DFT results

InGaPSb (P3m1), -0.5% biaxial strain in the (0001) plane by r2SCAN+D3(BJ) -> total energy per atom referenced to zero strain 0.668 meV per atom, average in-plane stress (tensile positive) -0.745 GPa
ordered Ga₀.₇₅Al₀.₂₅N (P3m1), +1% strain applied along the [0001] axis by GFN1-xTB (tight binding) -> total energy per atom referenced to zero strain 0.697 meV per atom, uniaxial stress σ (positive in tension) 1.736 GPa
ordered InP₀.₅As₀.₅ (P4̄m2), under uniaxial strain of +2.25% in the [001] direction, other dimensions fixed by GFN1-xTB (tight binding) -> total energy per atom referenced to zero strain 3.255 meV per atom, uniaxial stress σ (positive in tension) 1.687 GPa
tetragonal perovskite TiBaO₃, under uniaxial strain of +1% in the [100] direction, other dimensions fixed by rigid-ion Morse (force field) (remark: doubtful) -> total energy per atom referenced to zero strain 0.880 meV per atom, uniaxial stress σ (positive in tension) 2.163 GPa
WS₂ (P6₃/mmc), (0001) plane strained biaxially by +0.5% by GFN1-xTB (tight binding) -> total energy per atom referenced to zero strain 0.625 meV per atom, average in-plane stress (tensile positive) 1.158 GPa
SnTi₂Ba₃O₉ (Cmmm), under +3.38% shear between [010] and [100] by PBE -> total energy per atom referenced to zero strain 4.219 meV per atom, shear stress component 2.972 GPa
Co₇W (Pmm2), +1.5% equibiaxial strain in (100), other strain components zero by PBE (remark: doubtful) -> total energy per atom referenced to zero strain 7.632 meV per atom
H₄NF (P6₃mc), (0001) plane strained biaxially by +0.5% by LDA -> total energy per atom referenced to zero strain 0.045 meV per atom, average in-plane stress (tensile positive) 0.202 GPa
Mn2SeTe (P-6m2), +2.4% biaxial strain in the (0001) plane by PET-OMat-S (machine-learned potential) -> total energy per atom referenced to zero strain 4.261 meV per atom, average in-plane stress (tensile positive) 1.220 GPa
ordered Mg₀.₇₅Zn₀.₂₅O (Pm3̄m), +1.2% strain applied along the [111] axis by PBEsol -> total energy per atom referenced to zero strain 1.198 meV per atom, uniaxial stress σ (positive in tension) 3.680 GPa
delta2-MoN, +0.75% strain applied along the [0001] axis by SevenNet-l3i5 (machine-learned potential) -> total energy per atom referenced to zero strain 0.968 meV per atom, uniaxial stress σ (positive in tension) 4.058 GPa
Sb, two-dimensional (2D) nanosheet, strained +1% along both in-plane axes by MACE-MPA-0 (machine-learned potential) -> total energy per atom referenced to zero strain 1.683 meV per atom, mean normal membrane stress (tension positive) 0.489 N/m
willemite-II Si3N4 (I-43d), +0.75% uniaxial strain along [111] by GFN1-xTB (tight binding) -> total energy per atom referenced to zero strain 0.594 meV per atom, uniaxial stress σ (positive in tension) 2.439 GPa
Zn₄CdMgO₆ (P2/m), +1.6% equibiaxial strain in (001), other strain components zero by PBEsol -> total energy per atom referenced to zero strain 5.965 meV per atom, average in-plane stress (tensile positive) 5.969 GPa
AlGa3Sb4 (P-43m), +2.4% uniaxial strain along [111], other dimensions held by PET-MAD-S 1.6+D3(BJ) (machine-learned potential) -> total energy per atom referenced to zero strain 5.194 meV per atom, uniaxial stress σ (positive in tension) 2.352 GPa
ZrS₂ (P3̄m1), (0001) plane strained biaxially by -2.25% by PBE+D3(BJ) -> total energy per atom referenced to zero strain 11.85 meV per atom, average in-plane stress (tensile positive) -3.933 GPa
ordered Sr₀.₅Ca₀.₅Al₂Si₂ (P2/m), (001) plane strained biaxially by -3% by PBE -> total energy per atom referenced to zero strain 20.16 meV per atom, average in-plane stress (tensile positive) -5.186 GPa
Al4PAs3 (Amm2), -0.8% biaxial strain in the (001) plane by PBEsol -> total energy per atom referenced to zero strain 1.034 meV per atom, average in-plane stress (tensile positive) -0.913 GPa
Cu₂CsBr₃ (Cmcm), -0.5% strain applied along the [010] axis by PET-OMAD-S (machine-learned potential) -> total energy per atom referenced to zero strain 0.020 meV per atom, uniaxial stress σ (positive in tension) -0.049 GPa
CuCa₂O₂Cl₂ (I4/mmm), under +2.4% shear between [110] and [001] by MACE-MPA-0 (machine-learned potential) -> total energy per atom referenced to zero strain 0.700 meV per atom, shear stress component 0.552 GPa
GaInSe₃, two-dimensional (2D) nanosheet, uniaxial strain εyy = -1%, y in-plane and ⊥ shortest lattice vector by PET-MAD-S 1.6 (machine-learned potential) -> total energy per atom referenced to zero strain 0.568 meV per atom, in-plane uniaxial stress (+ tensile, − compressive) -0.714 N/m
α-SnO (P4/nmm), (001) plane strained biaxially by +0.5% by optB88-vdW -> total energy per atom referenced to zero strain 0.443 meV per atom, average in-plane stress (tensile positive) 0.709 GPa
Y₂LuLaO₆ (Pm), -1% strain applied along the [010] axis by r2SCAN -> total energy per atom referenced to zero strain 0.332 meV per atom, uniaxial stress σ (positive in tension) -0.796 GPa
HfZrO4 (I41/a), +4.5% biaxial strain in the (001) plane by PBE -> total energy per atom referenced to zero strain 68.30 meV per atom, average in-plane stress (tensile positive) 18.75 GPa